DFT results

A two-dimensional (2D) nanosheet of ordered SnS1.5Se0.5 was studied in r²SCAN+D3(BJ), where its E_vac − E_CBM equals 5.23 eV. Within DFT-PBEsol, a neutral interstitial Li atom in trigonal Al3NP2 (space group #156) (24-site supercell) is found to have a largest displacement of a host atom of 0.155 Å. A neutral S vacancy (3-fold site) in orthorhombic Sr2SnS4 (space group #40) (28-site supercell) was studied in DFT-r2SCAN, where its largest displacement of a host atom equals 0.378 Å. Within DFT-PBE, a two-dimensional (2D) nanosheet of AlBN2 is found to have a lattice parameter a of 2.815 Å, a mean nearest-neighbour distance of 1.539 Å, a thickness between the outermost atoms of 0.000 Å, a mean nearest-neighbour (NN) distance of boron for a coordination number of 3 of 1.513 Å and a mean nearest-neighbour (NN) distance of aluminum for a coordination number of 3 of 1.764 Å. A (100)-oriented surface of FeB-type HfSi (space group #62) (d_slab = 10.2 Å) was studied in DFT (LDA), where its electron work function equals 2.69 eV. trigonal SnGe2Se2Te (space group #156) was studied in optB88-vdW (remark: doubtful), where its hole effective mass mh* harmonically averaged over directions equals 0.241 m_e. A two-dimensional (2D) nanosheet of triclinic PbC2O4 (space group #2) (1 monolayer) was studied in rev-vdW-DF2, where its mean nearest-neighbour distance equals 1.421 Å, its thickness between the outermost atoms equals 3.475 Å, its lattice parameter a equals 5.651 Å and its unit-cell edge length b equals 7.255 Å. P substituting for O (next to 1 Co, 1 Pt and 2 Zn) in Pt2ZnCoO4 (space group P2/m) (1 in 16) was studied in DFT-PBEsol (remark: doubtful), where its electronic density of states near the Fermi level (within about 0.4 eV) equals 0.465 states/eV per atom. Within DFT-PBE, CuAu-ordered In0.5Ga0.5P (space group #115) is found to have a G_Hill of 39.20 GPa, a VRH Young's modulus of 98.40 GPa, an energy of mixing ΔE_mix (reference states: InP and GaP, both in space group F-43m) of 25.16 meV/atom, a Hill-averaged Poisson ratio of 0.255, a polycrystalline longitudinal sound velocity of 5.237 km s⁻¹ and a shear sound speed (polycrystalline) of 3.003 km s⁻¹. Within DFT-r2SCAN, a (001)-oriented surface of orthorhombic CaCl2 (space group #58) (d_slab = 6.2 Å) is found to have a VBM depth below vacuum of 6.82 eV. Within DFT-r2SCAN, orthorhombic ThWB4 (space group #65) is found to have a lattice parameter a of 7.510 Å, a unit-cell edge length b of 9.653 Å, a c of 3.763 Å, a density of 11.18 g/cm3, a mean nearest-neighbour distance of 2.060 Å and a smallest interatomic separation of 1.737 Å. As measured, it has a density of 11.25 g/cm³ (X-ray density, X-ray diffraction). A (001)-oriented surface of orthorhombic ZrPtSi (space group #62) (d_slab = 7.5 Å) was studied in PW91, where its calculated energy gap equals 0.00 eV. A neutral Ga vacancy in trigonal ordered CuGa0.5Al0.5O2 (space group #164) (pure-element reservoirs, 32-atom supercell) was studied in DFT-PBE (remark: doubtful: it includes the strain energy of another functional's geometry), where its defect formation energy equals 6.28 eV. Within DFT-PBEsol, orthorhombic Sc2InN3 (space group #71) is found to have a lattice parameter a of 3.215 Å, a unit-cell edge length b of 4.531 Å and a c of 9.564 Å. Within HSE06@PBE, the (010) surface of InGaAlAs3 (space group Imm2) (8.3 Å film) is found to have a calculated energy gap of 1.70 eV. Within DFT-PBEsol, hexagonal ordered CdTe0.75Se0.25 (space group #186) is found to have a volume of 32.8 Å3/atom. P substituting for S (next to 2 Cd and 4 Mg) in MgCdS2 (space group P4/mmm) (1 in 16) was studied in HSEsol (remark: doubtful), where its cell spin magnetic moment equals 0.497 μ_B and its maximum spin magnetic moment on a single atom equals 0.119 μ_B. Sn substituting for As in zinc-blende GaAs (space group F-43m) (1 in 16) was studied in PET-OMat-S (machine-learned potential), where its substitution energy E_sub equals 1.36 eV. A (110)-oriented surface of tetragonal TiRu2Cu (space group #123) (d_slab = 6.5 Å) was studied in DFT-PBEsol, where its electron work function equals 4.83 eV. Within DFT-PBEsol, monoclinic Al2B4N3P3 (space group #8) is found to have a lattice parameter a of 14.23 Å, a unit-cell edge length b of 2.874 Å, a c of 8.826 Å, a density of 2.491 g/cm3, a mean nearest-neighbour distance of 1.642 Å and a ∠(a, c) of the conventional cell of 120.9 deg. Within PET-OMAD-S+D3(BJ) (machine-learned potential), a neutral Hf-on-Ti antisite in tetragonal ordered Hf0.5Ti0.5O2 (space group #113) (pure-element reservoirs, 24-atom supercell) is found to have a defect formation energy of -1.24 eV. Within BLYP, double perovskite Sr2CoReO6 is found to have a maximum spin magnetic moment on a single atom of 2.316 μ_B. Within DFT-PBEsol, a Ta-for-Nb substitution in trigonal NbSiC2 (space group #156) (sublattice concentration 1/9) is found to have a substitution energy E_sub of -0.13 eV. rhombohedral PbSnSe2 (space group #166) was studied in DFT-PBEsol, where its volume equals 27.4 Å3/atom.